DFT results

## TiNb4C4 in I4/m
DFT-PBEsol results
K_0: 242 GPa

## Au3Ag2In2 in C2/m
MACE-MPA-0 (machine-learned potential) results
K_0: 64 GPa

## Bi6Sb3AsSe4 in P1
PET-MAD-S 1.6 (machine-learned potential) results
K_0: 32 GPa

## ScPtNiSn in F-43m
DFT-PBEsol results
K_0: 154 GPa

## Sc3Hf5N8 in R-3m
SevenNet-0 (machine-learned potential) results
K_0: 242 GPa

## TiTa5NiPt in Pmm2
DFT-HSE06 results
K_0: 220 GPa

## Ag2Ga4As2Se3S in C2
PET-OMat-S (machine-learned potential) results
K_0: 54 GPa

## EuCu2Al in C2/m
PET-OMat-S (machine-learned potential) results
K_0: 58 GPa

## La3Pt4Cd4 in Immm
PET-OMAD-S (machine-learned potential) results
K_0: 89 GPa

## Ag4Al3GaTe8 in P1
PET-OMat-S (machine-learned potential) results
K_0: 33 GPa

## Pd5Ag in C2/m
DFT-PBEsol results
K_0: 188 GPa

## MoSiC2 in P-4m2
MACE-MPA-0 (machine-learned potential) results
K_0: 154 GPa